- V2AlC (P63/mmc), MAX-phase structure, in shear on (0001) along [1-100], other stresses relaxed: r²SCAN (remark: not checked against measurements) engineering shear strain γm corresponding to the stress maximum 12.2 %